Computed values

When the (001) surface of ReSTe [F-43m] (10.2 Å film) is calculated with DFT (PBE), the mean distance to the nearest neighbour is 2.475 Å, the distance between the film's outermost nuclei is 8.263 Å and the shortest distance between two atoms is 2.288 Å. We ran r2SCAN meta-GGA on a (11-20)-oriented trigonal PtSeTe surface [P3m1, no. 156] (t_film = 5.9 Å) and found that its computed band gap is 0.00 eV. Experimentally, NiAl (Pm-3m) has a = 2.887 Å (B2 (CsCl type), stoichiometric). When B2 NiAl is calculated with DFT (PBEsol), the lattice constant a is 2.863 Å. When a Ni_Ru center (next to 1 Pt and 11 Ru) in orthorhombic Ru5Pt [Pmmn, no. 59] (10% Ni-doped) is calculated with DFT (PBEsol), the density of states within about 0.4 eV of the Fermi level is 1.028 states/eV per atom. We ran rSCAN on a V_O (q = 0) center (next to 1 Ge and 2 Si) in orthorhombic GeSiO4 [Cmmm, no. 65] (24-atom supercell at +2% (001) epitaxial strain ({001} in tetragonal indexing), pure-element chemical potentials) (remark: doubtful: it includes the strain energy of another functional's geometry) and found that its formation energy is 5.08 eV. We ran DFT (PBEsol) on a (001)-oriented monoclinic Nb2W5 surface [C2/m, no. 12] (t_film = 5.2 Å) and found that its mean distance to the nearest neighbour is 2.623 Å, its distance between the film's outermost nuclei is 4.035 Å and its shortest distance between two atoms is 2.559 Å. We ran DFT-LDA on monoclinic Hf4ZrS10 [C2/m, no. 12] (remark: doubtful: it includes the strain energy of another functional's geometry) and found that its formation energy is -1.81 eV/atom. We ran DFT (PBE) on rhombohedral In3Ga2P4As [R3m, no. 160] and found that its transverse speed of sound in a polycrystal is 2.774 km/s and its elastic Debye temperature is 314.9 K. We ran DFT-LDA on a (100)-oriented orthorhombic CoNiSi4 surface [Pmmn, no. 59] (t_film = 7.6 Å) (remark: doubtful: it includes the strain energy of another functional's geometry) and found that its surface energy is 1.95 J/m2. We ran RPBE on the (100) surface of In2GaP3 [Imm2] (8.1 Å film) and found that its electron affinity is 3.81 eV. When rhombohedral Li2NbBiO6 [R-3, no. 148] is calculated with MACE-MPA-0 (machine-learned potential) (remark: without LO-TO splitting), the highest zone-center phonon frequency is 711 cm-1. When monoclinic SnSiGe4N8 [C2/m, no. 12] is calculated with DFT-LDA, the mean electron effective mass is 0.30 m_e. When a (001)-oriented rock-salt ScSb surface (t_film = 8.8 Å) is calculated with DFT (PBE), the work function is 4.13 eV. When triclinic YInZn2Si2N6 [P1, no. 1] is calculated with PET-OMat-S (machine-learned potential), the formation energy is -0.79 eV/atom. When a (10-10)-oriented hexagonal MgIn5 surface [P-62m, no. 189] (t_film = 20.2 Å) is calculated with DFT (PBE), the work function is 3.88 eV. When a sheet of trigonal Pb3SiC2 [P3m1, no. 156] (1 layer thick) is calculated with DFT-LDA (remark: doubtful), the density of states within about 0.2 eV of the Fermi level is 0.281 states/eV per atom. When a (010)-oriented monoclinic PtPdGeSi surface [P2_1/m, no. 11] (t_film = 5.4 Å) is calculated with DFT (PBE), the mean distance to the nearest neighbour is 2.414 Å, the distance between the film's outermost nuclei is 3.627 Å and the shortest distance between two atoms is 2.361 Å. When tetragonal Li4BaN2 [I4_1/amd, no. 141] is calculated with DFT (PBE), the hole mass (harmonic mean over directions) is 2.104 m_e, the shear modulus (Hill average) is 20.10 GPa, the Young's modulus (Hill average) is 53.31 GPa, the elastic constant C11 is 115.0 GPa and the elastic constant C12 is 9.56 GPa. When tetragonal MoGeSi [I4mm, no. 107] is calculated with DFT-LDA, the density of states within about 0.2 eV of the Fermi level is 0.134 states/eV per atom. When a neutral W-on-Zr antisite (site 1 of 2) in Zr4WC5 [R-3m] (30-atom cell) is calculated with DFT (PBEsol), the mean outward shift of the defect site's first shell of neighbours is -0.090 Å and the largest shift of a host atom is 0.140 Å. When a Cr_W center in a sheet of WSSe (14.3% Cr-doped) is calculated with DFT (PBEsol) (remark: doubtful), the ionization energy is 5.12 eV. We ran r2SCAN+SOC on a (10-10)-oriented trigonal MoNbAs2 surface [P-3m1, no. 164] (t_film = 8.6 Å) (remark: doubtful: it includes the strain energy of another functional's geometry) and found that its surface energy is 1.45 J/m2. When an Al_Si center (site 5 of 5) in monoclinic Ge3Si5 [Pm, no. 6] (substituted fraction x = 1/20) is calculated with optB88-vdW, the computed widest gap near the Fermi level is 0.263 eV and the computed gap between filled and empty levels is 0.000 eV. When a (001)-oriented orthorhombic KNaTe surface [Pnma, no. 62] (t_film = 14.1 Å) is calculated with DFT (PBEsol), the ionization energy is 3.57 eV. We ran DFT (PBEsol) on a (11-20)-oriented trigonal Nb2C surface [P-3m1, no. 164] (t_film = 6.3 Å) and found that its work function is 3.48 eV. When trigonal BaSb2O6 [P-31m, no. 162] is calculated with PBE0@PBE, the computed band gap is 5.22 eV. When monoclinic BaSe2 [C2/c, no. 15] is calculated with WC (remark: doubtful), the hole mass (harmonic mean over directions) is 1.186 m_e. When a V_Na (q = 0) center (next to 3 Cl and 3 I) in monoclinic Na3Li3Cl4I2 [P2/m, no. 10] (cell size N_atoms = 24) is calculated with DFT (PBEsol) (remark: doubtful: the moment doesn't fit the electron count, so bands are partly filled on this k-mesh), the net spin moment of the cell is 0.556 μB and the largest spin moment on one atom is 0.089 μB. We ran PBE+D3(BJ) on a sheet of 1T-PtSe2 [P-3m1, no. 164] (2-layer) and found that its electron affinity is 4.60 eV. When monoclinic Be2Zn3Se2Te3 [Cm, no. 8] is calculated with DFT (PBE), the lattice constant a is 7.108 Å, the lattice constant b is 4.104 Å and the lattice constant c is 16.93 Å. We ran PBEsol+D3(BJ) on In2Al2P3Sb [Amm2] and found that its volume is 24.1 Å³/atom. Experiment gives undoped CaF2 (Fm-3m) a band gap of 12.1 eV. We ran DFT-LDA on a neutral Ca interstitial in CaF2 [Fm-3m] (24-atom cell) and found that its computed widest gap near the Fermi level is 6.634 eV and its computed gap between filled and empty levels is 0.642 eV.